DFT results

DFT-LDA gives a Sb_{Sn} center (site 1 of 2) in Pb2S3Se3Sn4 (space group P2/m, #10) (1/8 substitution) (remark: doubtful: it includes the strain energy of another functional's geometry) a substitutional energy of 0.97 eV.
r²SCAN+D3(BJ) predicts that a Cl_{S} center (site 3 of 3) in S3Se3Sn2Zr (space group P3m1, #156) (1/12 substitution) has a substitutional energy of -0.24 eV.
GGA-PBEsol predicts that Sc substituting for Ca (site 3 of 3) in CaGeO3 wollastonite (space group P-1) (1 in 6) has a substitutional energy of 0.88 eV.
GGA-PBEsol predicts that a Sb_{Pt} center in Ag3Pt (space group Pm-3m, #221) (1/8 substitution) has a substitutional energy of -0.28 eV.
GGA-PBEsol predicts that a F_{N} center (site 4 of 4) in Mo7N8Ru (space group P3m1, #156) (1/16 substitution) has a substitutional energy of 0.89 eV.
r²SCAN+D3(BJ) predicts that a C_{In} center in beta-indium monoselenide (1/16 substitution) has a substitutional energy of 5.54 eV.
BLYP predicts that a Hf_{Nb} center (site 3 of 4) in As3Nb4P3Ta2 (space group P1, #1) (1/16 substitution) (remark: doubtful: it includes the strain energy of another functional's geometry) has a substitutional energy of -0.45 eV.
r²SCAN predicts that a P_{Sb} center (site 1 of 2) in Ni4Sb4TiZr2 (space group I-42m, #121) (1/12 substitution) has a substitutional energy of 0.06 eV.
PET-MAD-S 1.6 (machine-learned potential) predicts that a Cl_{S} center in NiAs-type niobium monosulfide (space group P6_3/mmc, #194) (1/18 substitution) has a substitutional energy of 1.59 eV.
HSE06+D3(BJ) gives a Bi_{Se} center (site 3 of 7) in Pt2SSe7Zr2 (space group P3m1, #156) (1/21 substitution) a substitutional energy of 2.84 eV.
GGA-PBEsol predicts that a Mn_{Zn} center in ilmenite-type zinc metagermanate (1/8 substitution) has a substitutional energy of 0.40 eV.
HSE gives a Cd_{Ga} center (8-fold site) in Ga2LaSr (space group P-1, #2) (1/16 substitution) a substitutional energy of 0.70 eV.
SOGGA11 gives a Cd_{Ga} center (site 3 of 4) in Ga6PSb5 (space group Pmm2, #25) (1/24 substitution) (remark: doubtful: it includes the strain energy of another functional's geometry) a substitutional energy of 0.50 eV.
r²SCAN gives Mn substituting for Nb in Nb3Te (space group Pm-3n) (1 in 24) a substitutional energy of 1.03 eV.
MACE-MPA-0 (machine-learned potential) gives a Pb_{Al} center (5-fold site) in Ag2Al3La2 (space group C2/m, #12) (1/12 substitution) a substitutional energy of 0.39 eV.
HSE predicts that Ga substituting for Si in Cu2ZnSiS4 (space group Pmn21) (1 in 4) has a substitutional energy of 0.82 eV.
DFT-LDA predicts that a Be_{Fe} center in α-iron disilicide (1/8 substitution) (remark: doubtful: it includes the strain energy of another functional's geometry) has a substitutional energy of 2.44 eV.
DFT-LDA predicts that a C_{N} center in MoNNa5O4 (space group Cmcm, #63) (1/4 substitution) (remark: doubtful: it includes the strain energy of another functional's geometry) has a substitutional energy of 4.66 eV.
HSE predicts that P substituting for N in Ti3FeN (space group Cmcm) (1 in 6) has a substitutional energy of 3.03 eV.
r²SCAN+D3(BJ) gives a Te_{Br} center in AlBrH6O4 (space group C2/c, #15) (1/4 substitution) a substitutional energy of 3.18 eV.
PET-OMat-S (machine-learned potential) predicts that a Sb_{Mo} center in MoN3TaW (space group P3, #143) (1/6 substitution) has a substitutional energy of 3.89 eV.
MACE-MPA-0+D3(BJ) (machine-learned potential) predicts that Sb substituting for Bi (next to 3 Cl and 3 Se) in Bi2SSeCl2 (space group P3m1) (1 in 8) has a substitutional energy of 0.56 eV.
GGA-PBEsol predicts that a W_{Zn} center (4-fold site) in Mo3O8Zn2 (space group P6_3mc, #186) (1/4 substitution) (remark: doubtful: a label or description may not fit the structure that was computed) has a substitutional energy of 1.65 eV.
r²SCAN+D3(BJ) gives an Al_{Pt} center in AsLaPt (space group P6_3/mmc, #194) (1/8 substitution) a substitutional energy of 2.08 eV.